MACE-MPA-0 (machine-learned potential) predicts that Ni<sub>3</sub>AgCu<sub>2</sub>Al<sub>2</sub> (Pmmm, no. 47) (remark: without LO-TO splitting) has a highest zone-center phonon of 293 cm-1.
DFT-LDA gives NiAgSn<sub>6</sub> (R-3, no. 148) a density of states within about 0.4 eV of the Fermi level of 0.431 states/eV per atom.